Pt1 Sb1 Sn1 in P21/c, Sb-121 Moessbauer spectrometry by r2SCAN => Sb isomer shift δ (vs. InSb) -0.42 mm/s, e²qQ for Sb 4.37 mm/s, electric field gradient V_zz at Sb -9.98 ×10²¹ V/m², (V_xx − V_yy)/V_zz at the Sb site 0.87
Ag2 Au1 Ga8 in C2/m by r2SCAN => nearest-neighbour Ga–Ga distance 2.58 Å, nearest-neighbour Au–Ga distance 2.61 Å, nearest-neighbour Ag–Ga distance 2.75 Å
Ti4C2ON in R-3m by r2SCAN => reflectance at 450 nm 29 %, reflectance at 550 nm 24 %, reflectance at 633 nm 39 %, reflectance at 650 nm 44 %
C5H5AgO4 in P21 by r2SCAN+rVV10 => incompressibility 18 GPa
In4GaSn4 in P2/m by r2SCAN => Re ε_r at 633 nm wavelength -39, ε_2 at 633 nm 27
SrCaSi4 in P-3m1 by r2SCAN => orbital-resolved DOS at E_F for Sr 4d (eV⁻¹ per Sr atom) 0.18, orbital-resolved DOS at E_F for Ca 3d (eV⁻¹ per Ca atom) 0.17, orbital-resolved DOS at E_F for Si 3p (eV⁻¹ per Si atom) 0.10
Ca1 Cu2 P2 in P4/nmm by r2SCAN => product of resistivity and electron mean free path along the least favourable axis 55.7 ×10⁻¹⁶ Ω m²
Co1 Ga4 Rh2 in R-3m by r2SCAN => calculated energy gap 0.00 eV
Cl6 Cr1 Rb2 Sn1 in C2/m by r2SCAN+U+rVV10 => magnetization M 0.00 μ_B/atom
Ga1 Rh2 Sr2 Zn1 in Ibam by r2SCAN => mean atoms-in-molecules (AIM) basin volume for Sr 21.2 Å³, mean atoms-in-molecules (AIM) basin volume for Rh 31.3 Å³, mean atoms-in-molecules (AIM) basin volume for Zn 15.6 Å³, mean atoms-in-molecules (AIM) basin volume for Ga 15.4 Å³
V4(P4O13)(PO4)(P2O7) in P-1 by HSE06 => highest V on-site moment magnitude within atom-centered spheres 1.53 μ_B
Co1 Mn2 Ru1 in Imm2 by r2SCAN => magnetization M 0.00 μ_B/atom
Ag2 Br6 Li1 Tl1 in R3 by r2SCAN+rVV10 => E_form -0.73 eV/atom
Ca2 O6 Sc1 Ta1 in P21/c by r2SCAN => stiffness matrix element C46 1.7 GPa
Ba6 S14 Zn6 Zr1 in I4/mcm by r2SCAN+rVV10 => shear modulus 29.6 GPa, Young's modulus (Y) 75.3 GPa, Poisson coefficient 0.27, D_calc 4.47 g cm⁻³, incompressibility K 53.3 GPa, elastic anisotropy index Aᵁ 0.17
C3H4BrN3O3Pb in Pna21 by r2SCAN+rVV10 => density of states effective mass for electrons 10 mₑ, CB effective density of states at 300 K 8.5e+20 cm⁻³, energy separation between the two lowest conduction bands 0.00 eV, m_h 2.2 mₑ, density-of-states mass m_d* for holes 4.9 mₑ, effective density of states at the valence band edge at 300 K 2.7e+20 cm⁻³